First-principles data

At the r²SCAN+rVV10 level, a N3≡Ga• dangling bond near the SiO2/GaN polar-face interfaces (0.7 Å into the GaN from interface 1, the Ga face, (0001), of GaN against SiO2, total charge 0, reaction: among the atoms of Ga-H + HF, a step that breaks Ga-O and F-H and forms Ga-F and H-H) (remark: one path at one site in one model; the H2 is bound to the site; an end point may not be fully relaxed; the path dips below its end; not checked against measurements) shows a FS energy vs. lone neutral passivated center and HF(g) of -1.04 eV.